crystal & system & method & remark & Ga 2p core-level shift (CLS) from the mean Ga binding energy in the pristine film [eV] \\
\hline
a-InGaZnO$_4$ at a low density of 4.75 g/cm³ & Ga atom (neighbours O at 1.77, 1.82, 1.85 and 1.88 Å; nearest metal In at 3.03 Å), defect-free quenched configuration #7 & HSE06 ΔSCF on r²SCAN geometries & not checked against measurements; a learned potential made the glass & -0.69 \\